{"compound": "transition structure for formation of SiBr3Cl and TiBrCl3 via gas-phase ligand exchange of SiBr4 with TiCl4", "system": "singlet reaction channel", "method": "ωB97X-D3(BJ)", "d(Si–Br) of the breaking bond [Å]": 2.46, "Mayer bond index of the breaking Si···Br bond": 0.70, "d(Ti–Cl) of the breaking bond [Å]": 2.45, "Mayer bond index of the breaking Ti···Cl bond": 0.62, "Si···Cl separation in the nascent bond [Å]": 2.28, "Mayer bond index for the forming Si-Cl bond": 0.72}